## Si(100)-(2×1), with one NH2 and one H on each dimer, and every NH2 on the same side of the row versus methylated amorphous SiO2 (a model of SiOCH), with 2.8 Si-CH3 and 1.4 OH per nm², initial uptake of tricarbonyl(2,3-dimethylbutadiene)ruthenium with no inhibitor, p_precursor = 10 Pa
transition-state theory on optB88-vdW//r2SCAN+rVV10 (no better than guessing on published processes) results
remark: r2SCAN+rVV10 missed its lab check on sticking probabilities; first steps on ideal surfaces, not a film's selectivity; one patch of a glass that a learned potential made; the limits are for a further step that takes 1 s or no time; the slab may have a lower form; this approach missed its lab check on selectivity; uptake on SiOCH may be too low
lower limit of log10 of the uptake rate on nitrided Si over that on SiOCH (250 °C): -3.4
lower limit of log10 of the uptake rate on nitrided Si over that on SiOCH (350 °C): -2.5
upper limit of log10 of the uptake rate on nitrided Si over that on SiOCH (250 °C): -1.5
upper limit of log10 of the uptake rate on nitrided Si over that on SiOCH (350 °C): 0.0